DFT results

Gd₂Ir₆Be₁₁ (space group R-3m, #166) | DFT-r2SCAN | magnetic moment 0.7 Bohr magnetons per atom
RbIn3Te4 (space group P4/mcc) | r2SCAN+rVV10 | magnetic moment 0.0 Bohr magnetons per atom
Cs2RbLuCl6 (space group Fm-3m) | r2SCAN0 | magnetic moment 0.0 Bohr magnetons per atom
CrCl₂ (chromium(II) chloride) (space group P2₁/m, #11) | r2SCAN+U+rVV10 | magnetic moment 0.0 Bohr magnetons per atom